Computed values

DFT-r2SCAN run on ordered PbZr0.5Ti0.5O3 (I4mm, tetragonal), (100) surface plane, outermost layer 2 O, subsurface Pb2ZrTiO2, from the bulk band edges finished: ionization potential = 4.9 eV
DFT-r2SCAN run on Ca3PtSi3 (C2/m, monoclinic), (001) surface plane, outermost layer Ca, subsurface Pt finished: work function = 2.5 eV
r2SCAN+U on a learned potential's paths run on NiPdF6 (R-3, rhombohedral), migration of the F vacancy, ion charge: -1, path: the easiest that leads in all three directions finished: migration barrier in all three directions = 1.37 eV
DFT-HSE06 run on monoclinic HfO2 (P21/c), In on Hf's site next to S on O's site (remark: a level of In_Hf–S_O may be missing) finished: net spin moment (charge +3) = 0 μB, net spin moment (charge +1) = 0 μB, net spin moment (charge -1) = 0 μB
r2SCAN with HSE06 band edges run on MgAs4 (P41212), N on As's site, site 8b at 0.02 0.9 0.13, in the growth that favours it most finished: formation energy with Fermi level in mid gap = 2.08 eV
r2SCAN+rVV10 run on SrRhSb (P21/c, monoclinic), (10-1) surface plane, outermost layer Rh, subsurface SrSb finished: tensile surface stress averaged over directions = 0.8 N/m
r2SCAN+rVV10 run on TeO2 (C2/c, monoclinic), (110) surface plane, outermost layer O, subsurface Te finished: surface energy = 0.3 J/m2
r2SCAN with HSE06 band edges run on Si2ON2 (Cmc21), C on N's site, in the growth that favours it most finished: formation energy with Fermi level at valence band top (charge +1) = 1.56 eV, formation energy with Fermi level at valence band top (charge 0) = 1.89 eV, formation energy with Fermi level at valence band top (charge -1) = 4.68 eV